BO2Tl (R-3); HSE06; calculated band gap 4.28 eV